Q: What does r²SCAN+U+rVV10 give for Mg2MnSnO6 (R-3) (remark: the magnetic order is undecided)?
A: The net spin moment is 0.30 Bohr magnetons per atom.

Task: estimate the r²SCAN+rVV10 result for In2Ge2S3 (P2221).
Answer: net spin moment 0.00 Bohr magnetons per atom

Q: What does r²SCAN+rVV10 give for NiScSe (I4/mmm)?
A: The net spin moment is 0.00 Bohr magnetons per atom.

Q: What does DFT (r2SCAN) give for ZrPtGe (F-43m)?
A: The net spin moment is 0.00 Bohr magnetons per atom.